Compound, Symmetry, Case, Theory, Remark, Result, experimental value
Sr2ZrTiO6, I4/m, "substitutional La impurity at the Sr site (La_{Sr}), doped with 25% lanthanum", r²SCAN, -, a-axis lattice constant 5.656 Å; lattice parameter c 8.133 Å; average distance from the dopant site to its 12 nearest neighbors 2.819 Å; volumetric strain based on volume per atom 0.410 %, -
InAlO3, R3c, -, AM05, -, hole eff. mass (directional harmonic avg.) 2.997 m_e, -
CsCl-type rubidium iodide(110) surface, -, d_slab = 9.2 Å, PBE+D4, doubtful: it includes the strain energy of another functional's geometry, surface formation energy 0.2 J/m^2, -
Sb2SeTe2, R3m, "2D slab, 2 layers thick", vdW-DF-cx, doubtful, electron affinity 5.0 eV, -
SrBaF4, P4/mmm, "neutral Sr-on-Ba antisite (Sr_{Ba}), 24-site supercell", PBEsol, -, "avg. 1NN radial relaxation around the defect (+ outward, − inward) -0.087 Å; largest host-atom relaxation distance 0.088 Å", -
TiMoN, C2/c, "substitutional S impurity at the N site (S_{N}), substitution level 1/10", r²SCAN, -, electronic density of states near the Fermi level (within about 0.4 eV) 0.519 states/eV per atom, -
zinc-blende GaP, F-43m, "(110) surface, 3.8 Å film", PBE+D3(BJ), doubtful: it includes the strain energy of another functional's geometry, surface formation energy 0.9 J/m^2, "surface energy = 0.94 J/m² ((110) face, fracture energy, fracture experiments)"
aluminum, -, "(0001) slab, ≈12 Å thick, Al → Fe substitution at the outermost Al sites", WC, -, calculated bandgap energy 0.0 eV, -